Computed values

Zn2SeS (R3m) was studied in r²SCAN, where its average Bader volume of Zn equals 13.9 Å^3, its average Bader volume of Se equals 29.7 Å^3 and its average Bader volume of S equals 27.1 Å^3.
orthorhombic IrOF2 (Pca2_1) was studied in r2SCAN+rVV10, where its average Bader volume of Ir equals 11.8 Å^3, its average Bader volume of O equals 8.8 Å^3 and its average Bader volume of F equals 12.2 Å^3.